First-principles data

Within PBEsol on HSE06 geometries, substitutional F on the O site next to a La vacancy (F_O–V_La) in hexagonal La2O3 (charge -3, spin 1/2, on the O site with 4 La at a mean 2.39 Å, about Cs symmetry, nucleus: La with 6 O at 2.38 to 2.73 Å and 1 F at 2.48 Å, with the most spin, mean of 2 alike) (remark: hardly checked against measurements for such a metal; the orbital term is left out, and may be large; the isotropic part lacks core polarization) is found to have a ¹³⁹La isotropic hyperfine coupling constant of 0.91 MHz and an anisotropic ¹³⁹La hyperfine coupling constant b (A∥ = a + 2b) of 5.61 MHz.

Within r2SCAN on HSE06 geometries, substitutional Ga on the Hf site next to substitutional La on the Zr site (Ga_Hf–La_Zr) in HfZrO4 in Pc (polar orthorhombic phase, Hf and Zr in alternate (001) planes, charge -1, spin 1/2, about C1 symmetry, nucleus: La with 8 O at 2.32 to 2.78 Å, part of the defect, 4.43 Å from the atom with the most spin) (remark: this charge is never the stable one; the isotropic part lacks core polarization) is found to have a ¹³⁹La isotropic hyperfine coupling constant of 66.6 MHz and an anisotropic ¹³⁹La hyperfine coupling constant b (A∥ = a + 2b) of 24.6 MHz.